DFT results

At the r²SCAN level, the (100) surface of MgTiAs2O8 [Cmm2] shows a surface formation energy of 0.58 J m-2. According to r²SCAN, the (10-11) surface of BeTaN2 [P63mc] has a surface formation energy of 1.64 J m-2. According to r²SCAN+rVV10, a LiGeN(01-12) slab [R3m, no. 160] (remark: may be polar) has a surface formation energy of 1.06 J m-2. According to r²SCAN+rVV10, an ordered W0.5Mo0.5TeS(012) slab [Pmc2_1, no. 26] (remark: may be polar) has a surface formation energy of 0.95 J m-2. At the r²SCAN level, a (20-3) slab of bismuth pyrotitanate (Bi2Ti2O7) [Cc, no. 9] (remark: perhaps lowered by a distortion) shows a surface formation energy of 0.81 J m-2. At the r²SCAN level, a Mn5Pt7(100) slab [Pmmm, no. 47] shows a surface formation energy of 2.01 J m-2. At the r²SCAN+rVV10 level, a (151) slab of digallium triselenide (Ga2Se3) [Cmc2_1, no. 36] shows a surface formation energy of 0.56 J m-2. At the r²SCAN level, the (110) surface of BaCdTe2 [P21/c] shows a surface formation energy of 0.26 J m-2. At the r²SCAN level, the (11-21) surface of Ag5Pb2O6 [P-31m] shows a surface formation energy of 0.64 J m-2. According to r²SCAN, a ZrTi2B4C(01-18) slab [R-3m, no. 166] has a surface formation energy of 2.70 J m-2. According to r²SCAN+rVV10, a RbAgCdTe2(010) slab [Pnma, no. 62] has a surface formation energy of 0.40 J m-2. At the r²SCAN level, a Si4BC4P(0001) slab [R3m, no. 160] (remark: may be polar) shows a surface formation energy of 2.63 J m-2. At the r²SCAN+rVV10 level, a LaBi2Te4I(0001) slab [P3m1, no. 156] (another cut) shows a surface formation energy of 0.13 J m-2. At the r²SCAN+rVV10 level, a TlLaTeSe(211) slab [F-43m, no. 216] shows a surface formation energy of 0.56 J m-2. At the r²SCAN+rVV10 level, the (0001) surface of Sr2CuO2Cl [R-3m] (remark: may be polar) shows a surface formation energy of 1.58 J m-2. According to r²SCAN, a Be2Si2C3(11-20) slab [R3m, no. 160] has a surface formation energy of 2.74 J m-2. At the r²SCAN level, the (201) surface of Li3Mn3Sn2 [Cmmm] shows a surface formation energy of 0.84 J m-2. According to r²SCAN+U, a MnTiGeO5(01-2) slab [P-1, no. 2] has a surface formation energy of 0.91 J m-2. At the r²SCAN level, a HfMo2(211) slab [Fd-3m, no. 227] shows a surface formation energy of 2.96 J m-2. According to r²SCAN+rVV10, a TeSeO4(021) slab [Pbam, no. 55] has a surface formation energy of 0.39 J m-2. At the r²SCAN level, a (100) slab of YAG (yttrium aluminum garnet) [Ia-3d, no. 230] shows a surface formation energy of 1.83 J m-2. At the r²SCAN level, the (001) surface of MgCo2O4 [Pnma] (no spin) shows a surface formation energy of 1.90 J m-2. At the r²SCAN level, a HfSnO4(010) slab [Pmn2_1, no. 31] shows a surface formation energy of 1.50 J m-2. At the r²SCAN level, an AgMgF5(211) slab [Imma, no. 74] shows a surface formation energy of 0.57 J m-2.